Al₂CS [P3̄m1], temperature: 300 by r2SCAN+rVV10 → lattice thermal conductivity along c at 300 K by the Boltzmann equation in r2SCAN 3.79 W/(m K)
NaAuS [Ccc2], (100) surface plane by GGA-PBEsol → surface energy 0.3 J/m²
CdIn₂GeN₄ [Pmn2₁], temperature: 300 by Boltzmann equation in PET-MAD, on a structure that the potential relaxed and DFT didn't → mean lattice thermal conductivity at 300 K by the Boltzmann equation in a learned potential 28.87 W/(m K), lattice thermal conductivity in its best direction at 300 K by the Boltzmann equation in a learned potential 31.40 W/(m K), lattice thermal conductivity in its worst direction at 300 K by the Boltzmann equation in a learned potential 25.20 W/(m K), ratio of the best direction's lattice thermal conductivity to the worst's at 300 K by the Boltzmann equation in a learned potential 1.25, mean lattice thermal conductivity with one isotope of each element at 300 K by the Boltzmann equation in a learned potential 30.07 W/(m K), mean width of the phonons, as a share of their frequency, at 300 K by the Boltzmann equation in a learned potential 0.55 %
ScSbSe₂S [I4/m] by r2SCAN+rVV10 → volume 29 Å³ per atom
ordered Ga₀.₂₅Al₀.₇₅N [Pmn2₁] by r²SCAN → magnetic moment 0.0 μB per atom
Zn₃In [Cmcm] by r2SCAN+rVV10, from the Fermi surface → mean plasma frequency 8.39 eV
Ag2Zn2ThSiO4(AsO4)2 [C2/c] by r²SCAN → volume 13 Å³ per atom
CoAlSi [Pnma] by r²SCAN (remark: the magnetic order is undecided) → magnetic moment 0.2 μB per atom
MgAl2Se4 [R-3m] by DD-r2SCANH with spin-orbit coupling → excess of the least direct gap over the band gap by DD-r2SCANH 0.00 eV
CuAu₃Ga₂Al₂Te₈ [P4̄] by r2SCAN+rVV10 → volume 29 Å³ per atom
ordered Sr₀.₅Ca₀.₅In₂SbAs [P2₁/m], (001) surface plane by r2SCAN+rVV10 → surface energy 0.8 J/m²
AgHgCdInS4 [I-4], (110) surface by r2SCAN+rVV10 → surface energy 0.7 J/m²